First-principles data

| compound | space group | system | theory | remark | result |
|---|---|---|---|---|---|
| reduced-density amorphous InGaZnO4 (ρ = 5.24 g cm⁻³) | - | O atom (bonded to 1 In and 2 Zn; 3.63 Å from the defect) at an O vacancy (charge 0; the missing O was bonded to 2 Ga and 1 Zn; nearest metals Ga at 1.7 Å, Ga at 1.8 Å, Zn at 1.9 Å, Zn at 2.9 Å and Zn at 3.6 Å) | r²SCAN | such values missed their lab check; a learned potential made the glass | oxygen-17 quadrupolar coupling C_Q 4.00 MHz; quadrupole asymmetry parameter η 0.67 |
| hexagonal Co (cobalt) | P63/mmc | brittle cleavage along a (0001) sheet of Mg solutes occupying Co lattice sites, 4.78 Mg atoms/nm² (1 per 4 primitive in-plane cells), charge-neutral supercell, cleavage plane between atomic layers 1.98 Å apart, Mg in the crystal prior to cleavage | GGA-PBEsol | - | partial charge on magnesium from Bader analysis 1.49 e; shortest magnesium-cobalt distance 2.457 Å; Mg magnetic moment 0.05 μB; length increase ΔL perpendicular to the sheet 0.14 Å |
| interstitial B at the (112)[1-10] symmetric tilt grain boundary in C11b WSi2 | - | one solute atom per 0.82 nm² | RPBE | not checked against measurements | Rice-Wang change in cleavage work per impurity atom (negative when embrittling), impurity at its minimum-energy site on either cleaved surface -0.47 eV |
| 2×1-reconstructed Si(100) with both atoms of each dimer terminated by one Cl apiece | - | reaction Cl* + MoO2Cl2 → MoO2Cl3* (bound by one of its O in the place of that Cl), surface cell area 1.18 nm² | r2SCAN+rVV10 | not checked against measurements | final-state energy with products adsorbed, relative to reactants at infinite separation -0.40 eV |